First-principles data

Crystal, Case, Theory, Remark, Peak total electron-impact ionization cross section [Å²], Electron energy at the peak of the ionization cross section [eV]
gaseous Fe(NO)2, name: dinitrosyliron, binary-encounter-Bethe (BEB) theory on Hartree-Fock orbitals with an ωB97M-V threshold, not checked against measurements; its ionization threshold is unsure; spin-contaminated, 8.59, 99